First-principles data

When the (11-20) Nb2WCN2 surface (space group P-6m2) (t_film = 4.4 Å) is calculated with r2SCAN meta-GGA, the specific surface energy is 3.03 J m⁻².